[r2SCAN on HSE06 geometries] monoclinic InGaZnO4 (P2/m), nearest-neighbor Mg_Zn–Va_Zn pair, Ga and Zn ordered in rows, charge -1, spin 1/2, about C1 symmetry, nucleus: Mg with 5 O at 1.98 to 2.09 Å, part of the defect, 4.02 Å from the atom with the most spin (remark: this charge is never the stable one; the isotropic part lacks core polarization): isotropic ²⁵Mg hyperfine coupling a = 0.02 MHz, axial ²⁵Mg hyperfine coupling b (A∥ = a + 2b) = -0.06 MHz